First-principles data

compound & theory & remark & result \\
\hline
MoCl5* + AlH2* → MoCl4* + AlH2Cl* on Mo(110) & harmonic transition-state theory on optB88-vdW//rev-vdW-DF2 & the same calculation in rev-vdW-DF2 missed its lab check on barriers; only an estimate, as no saddle converged & log10 of the forward rate constant in s⁻¹ (200 °C, per site at unit coverages) 9.6; log10 of the forward rate constant in s⁻¹ (300 °C, per site at unit coverages) 10.1; log10 of the forward rate constant in s⁻¹ (400 °C, per site at unit coverages) 10.5; log10 of the backward rate constant in s⁻¹ (300 °C, per site at unit coverages) -0.4 \\
the reaction CH2N* → CH2* + N* on Ru(10-11) & harmonic transition-state theory on RPBE//rev-vdW-DF2 & - & log10 of the forward rate constant in s⁻¹ (200 °C) 0.9; log10 of the forward rate constant in s⁻¹ (300 °C) 3.1; log10 of the forward rate constant in s⁻¹ (400 °C) 4.6; log10 of the backward rate constant in s⁻¹ (300 °C, per site at unit coverages) -1.9 \\
elementary step CH2CHC(O)CHCCC* + * → CH2CC(O)CHCCC* + H* on Ir(211) & harmonic transition-state theory on optB88-vdW//rev-vdW-DF2 & the same calculation in rev-vdW-DF2 missed its lab check on barriers; the barrier may be far too high, as the path may not begin at the reactant's lowest pose & log10 of the forward rate constant in s⁻¹ (200 °C) 6.1; log10 of the forward rate constant in s⁻¹ (300 °C) 7.5; log10 of the forward rate constant in s⁻¹ (400 °C) 8.4; log10 of the backward rate constant in s⁻¹ (300 °C, per site at unit coverages) 6.6 \\